First-principles data

Al(Me-amd)(CH3)2 adsorbed on Cu(111), Me-amd: N,N'-dimethylacetamidinate
functional: r²SCAN+rVV10//rev-vdW-DF2
remark: the same calculation in rev-vdW-DF2 missed its lab check
adsorption energy (negative if bound): -1.39 eV
formation energy (against Al(s), CH4(g), NH3(g) and H2(g)): 3.86 eV

2H-MoS2 (space group P63/mmc), interstitial H, 2H polytype, at the measured lattice, charge 0, Cs symmetry
functional: hybrid DFT (HSE06)
bond length H-S (at the defect): 1.382 Å

AlN(10-10) terminated by Al–NH2 and N–H groups (one per surface Al and N, respectively), reaction N-AlEt2* + H → N-AlEt(CH2CH2)* + H2 (hydrogen abstraction by a radical; following N-H* + AlEt3 → N-AlEt2* + C2H6; the grafted Al is bonded to one N and one NH2 of the surface), 0.93 nm² surface cell
functional: RPBE//r²SCAN+rVV10
remark: not checked against measurements
activation barrier (from the adsorbed state): 0.00 eV
transition-state energy (relative to the separated reactants): 0.07 eV
reverse barrier (from the adsorbed products): 0.55 eV
overall barrier (largest rise from any state to a later one, desorption included): 0.07 eV

nickel monosilicide (space group Pnma), (001) cleavage, MnP prototype, lattice parameters b < a < c, cut across a 0.93 Å interplanar gap, each side ending in Si
functional: r²SCAN+rVV10 on r²SCAN geometries
remark: not checked against measurements
relaxed work of separation (both faces together, in the 1×1 cell): 4.68 J/m²
rigid work of separation (both faces together, unrelaxed): 4.94 J/m²
peak traction (in rigid separation, estimated at r2SCAN's peak opening): 31.9 GPa

*Ta(CH3)3Cl2 → *Ta(CH3)2Cl2 + *CH3 on the Al-terminated (110) facet of Al3Ta
functional: harmonic transition-state theory on optB88-vdW//rev-vdW-DF2
remark: the same calculation in rev-vdW-DF2 missed its lab check on barriers; an adsorbed state has a lower form, perhaps behind a barrier; DFT didn't follow the whole path
log10 of the forward rate constant in s⁻¹ (200 °C): 6.4
log10 of the forward rate constant in s⁻¹ (300 °C): 7.1
log10 of the forward rate constant in s⁻¹ (400 °C): 7.6

NiAl(110) with 4.3 F per nm² on its terrace, etch step *NiF + *F → NiF2(g) (the Ni is an adatom, and takes F from the terrace), surface unit cell of 0.92 nm²
functional: r²SCAN+rVV10
Ni-F distance at the transition state (a bond that the reaction forms): 2.58 Å
Ni-F distance at the transition state (a bond that the reaction breaks): 3.42 Å
lower bound on the transition state's imaginary frequency: 33 cm-1

Au on Se's site in free-standing monolayer 2H-WSe2
functional: r²SCAN+rVV10
most stable charge with Fermi level in mid gap: 0.00 e

cubic boron monoarsenide, F-on-As substitution (FAs), net charge +1 e, 1 unpaired e⁻, F relaxed away from the ideal site, free-carrier scattering not included
functional: HSE06 (partly with r²SCAN force constants) + T-matrix and Boltzmann transport
remark: the same calculation in r2SCAN missed its lab check on dopants that give free carriers; leaves out scattering by the defect's spin or reorientation; rough, as it's largely extrapolated to long waves; from a small supercell, whose images affect the defect strongly
lattice thermal conductivity at 300 K (1e21 defects/cm³): 29.6 W/(m K)

elemental silicon, Ge–Sn defect pair (GeSi–SnSi), charge 0, atom: Sn with 3 Si at 2.53 Å and 1 Ge at 2.57 Å, part of the defect
functional: r²SCAN ΔSCF
remark: such values missed their lab check, which had only other elements; one k-point can split like atoms by about 0.3 eV
core-level Sn 3d binding-energy shift (relative to Sn on Si's site at charge 0): 0.00 eV
initial-state part of the Sn 3d shift (relative to Sn on Si's site at charge 0): 0.01 eV
final-state (screening) part of the Sn 3d shift (relative to Sn on Si's site at charge 0): -0.01 eV

MoO2(HBr)(NH2)Br* dissociation to MoO2(NH2)Br* + HBr* on β-Mo2N(001) (Mo/N termination)
functional: harmonic transition-state theory on rev-vdW-DF2
remark: this method missed its lab check on barriers; the barrier may be far too high, as the path may not begin at the reactant's lowest pose; no saddle, as the path falls straight to the products
log10 of the forward rate constant in s⁻¹ (200 °C): -17.6
log10 of the forward rate constant in s⁻¹ (300 °C): -12.4
log10 of the forward rate constant in s⁻¹ (400 °C): -8.8
log10 of the backward rate constant in s⁻¹ (300 °C, per site at unit coverages): -14.1

MnP-type PdSi(010) capped with a thin melt-quenched TiN layer, surface cell of 137 Å², layer of 44 atoms/nm², ensemble average over 2 samples
functional: DFT (r2SCAN)
remark: not checked against measurements; a learned potential made the layer; so thin a layer can crystallize, which makes the result depend on the cell; a lower electronic state was found but not used
fraction of reflected electrons that keep their in-plane wavevector: 0.38
fraction of electrons reflected into another band: 0.61

HfO2 (polar orthorhombic, No. 29) doped with Ta on 12.5% of cation sites and N on 6.25% of anion sites, zero stress, one Hf28Ta4O60N4 SQS supercell, coherent switching path through the t-phase
functional: HSE06 on r²SCAN+rVV10 geometries
remark: not checked against measurements; the tetragonal structure is distorted
switching barrier: 71.7 meV per formula unit

amorphous InGaZnO4, Zn atom (bonded to 4 O; to 5 O without the defect; 2.85 Å from the defect) at interstitial H (charge -1; as a hydroxyl; nearest metals In at 2.4 Å, Zn at 2.5 Å, Ga at 2.6 Å, Zn at 2.9 Å and In at 3.0 Å)
functional: DFT (r2SCAN)
remark: such values missed their lab check; a learned potential made the glass; the structure isn't a minimum in HSE06; it may ionize in a larger cell; metals trap two of the electrons, and in HSE06 such forms are almost never as stable as charge +1
quadrupole coupling C_Q of ⁶⁷Zn: 20.3 MHz
field-gradient asymmetry η: 0.35

Al–O bond cleavage in Al(OH)2(H2O)-OAl(OH)2(H2O) (a cluster model of Al2O3) by HCl in aqueous solution, 3 extra explicit H2O, [preassociated etchant] = 1 M, via initial coordination of the entering group to the metal
functional: LC-ωPBE-D3(BJ)/SMD//B3LYP-D4
remark: this method missed its lab check; includes the metal's uptake of water; the metal may hold too few waters; forms with a further bridge, which can be much lower, were left out
Gibbs energy of the reactant complex relative to the separated reactants (25 °C): -52.5 kJ/mol
Gibbs energy of the first transition state relative to the separated reactants (Al-Cl forms, 25 °C): -7.7 kJ/mol
Gibbs energy of the intermediate relative to the separated reactants (with the bond whole and a new group other than water on the metal, 25 °C): -35.3 kJ/mol
Gibbs energy of the second transition state relative to the separated reactants (Al-O breaks, 25 °C): 5.3 kJ/mol
Gibbs energy of the product complex relative to the separated reactants (25 °C): -17.8 kJ/mol

freestanding (110)-oriented HfO2 thin film 8 cation layers thick, cut from the ferroelectric orthorhombic Pca2_1 phase, polar c axis, -1.5% in-plane biaxial strain, unpassivated
functional: one-shot HSE06 on r²SCAN+rVV10 orbitals and geometries
remark: not checked against measurements; the k-mesh can miss a band edge
ionisation energy (mean of both faces): 6.45 eV
electron affinity (mean of both faces): 1.36 eV
calculated band gap (counting any surface states): 5.1 eV

gas-phase reaction MoI5 → MoI4 + I
functional: PBE0-D3(BJ)
bond dissociation enthalpy at 298 K: 67.6 kJ/mol
reaction entropy at 298 K and 1 bar: 128 J/(mol K)